## amorphous SiO2 with 4.1 OH per nm², bis(cyclopentadienyl)cobalt adsorbed on a full inhibitor layer of (dimethylamino)trimethylsilane (bound by SiMe3(NMe2) + H* → SiC3H9* + C2H7N; 2.8 per nm²), 1.45 nm² cell
transition-state theory on HSE06-D3(BJ)//r2SCAN+rVV10 results
remark: not checked against measurements; one patch of a glass that a learned potential made; the slab has a lower form; with estimated vibrations
Arrhenius parameter Ea of molecular desorption at 250 °C: 0.42 eV
base-10 logarithm of the rate constant for desorption of the intact molecule in s⁻¹ at 150 °C: 11.2
base-10 logarithm of the rate constant for desorption of the intact molecule in s⁻¹ at 250 °C: 12.2
base-10 logarithm of the rate constant for desorption of the intact molecule in s⁻¹ at 350 °C: 12.8